DFT results

Q: What does harmonic transition-state theory on RPBE//rev-vdW-DF2 give for the reaction NiCp2* + H* → Ni(Cp)* + CpH* on Si-terminated NiSi2(111) (remark: the path may rise further; only an estimate, as no saddle converged)?
A: The 200 °C forward rate constant per site at unit coverages, log10(k/s⁻¹) is 7.0, the 300 °C forward rate constant per site at unit coverages, log10(k/s⁻¹) is 8.1, the 400 °C forward rate constant per site at unit coverages, log10(k/s⁻¹) is 8.9 and the log10 of the reverse reaction rate per site in s⁻¹ at unit coverages and 300 °C is -4.4.

Q: What does harmonic transition-state theory on RPBE//rev-vdW-DF2 give for CH₃CHCH₂* → CH₃CHCH* + H* on Co(0001)?
A: The log10 k_f(200 °C) in s⁻¹ is 8.4, the log10 k_f(300 °C) in s⁻¹ is 9.3, the log10 k_f(400 °C) in s⁻¹ is 9.9, the log10 of the reverse reaction rate per site in s⁻¹ at unit coverages and 300 °C is 8.5 and the log10 γ at 300 °C, γ = reaction probability per gas-surface collision is -7.8.

Task: estimate the harmonic transition-state theory on rev-vdW-DF2 result for the elementary step CpAl(N(CH₃)₂)2* → CpAl(N(CH₃)₂)* + N(CH₃)₂* over IrAl(110) with mixed Al/Ir termination (remark: this method missed its lab check on barriers).
Answer: log10 k_f(200 °C) in s⁻¹ 1.8, log10 k_f(300 °C) in s⁻¹ 3.8, log10 k_f(400 °C) in s⁻¹ 5.2, log10 of the reverse reaction rate per site in s⁻¹ at unit coverages and 300 °C 3.5 and log10 γ at 300 °C, γ = reaction probability per gas-surface collision 0.0

Task: estimate the harmonic transition-state theory on r2SCAN+rVV10//rev-vdW-DF2 result for the reaction H2* → 2 H* on Ru(0001) precovered with 2.9 tmm per nm² (1.02 nm² cell, tmm: trimethylenemethane) (remark: the same calculation in rev-vdW-DF2 missed its lab check on clean surfaces' barriers; an adsorbed state may be short-lived).
Answer: log10 k_f(200 °C) in s⁻¹ 13.0, log10 k_f(300 °C) in s⁻¹ 13.1 and log10 k_f(400 °C) in s⁻¹ 13.1